| formula | case | method | remark | quadrupole coupling C_Q of ⁶⁷Zn [MHz] |
|---|---|---|---|---|
| InGaZnO4 with an amorphous structure | Zn atom (bonded to 4 O; 2.52 Å from the defect) at an O vacancy holding one H (charge -1; as H on metal; the missing O was bonded to 3 In; nearest metals In at 1.9 Å, In at 2.0 Å, In at 2.2 Å, Zn at 3.0 Å and In at 3.1 Å) | LAK on r2SCAN geometries | such values missed their lab check; a learned potential made the glass; it may ionize in a larger cell; metals trap two of the electrons, and in HSE06 such forms are almost never as stable as charge +1 | -25.2 |